Calculated properties

Calculations on an O atom (bonded to 1 In, 1 Ga and 2 Zn; to 1 In, 1 Ga and 1 Zn without the defect; 2.59 Å from the defect) at an O vacancy holding two H (charge 0; as two H on metals; the missing O was bonded to 2 Ga and 1 Zn; nearest metals Ga at 1.9 Å, Zn at 2.1 Å, Ga at 2.5 Å, Ga at 3.1 Å and Zn at 3.4 Å) in non-crystalline InGaZnO4 with DFT-r2SCAN (remark: such values missed their lab check; a learned potential made the glass) yield a quadrupole coupling C_Q of ¹⁷O of 3.80 MHz and a field-gradient asymmetry η of 0.10.